Computed values

hexagonal Co₆HfGe₆ in P6/mmm; LDA; D(E) averaged from about 0.4 eV below to about 0.4 eV above EF 0.706 states/eV per atom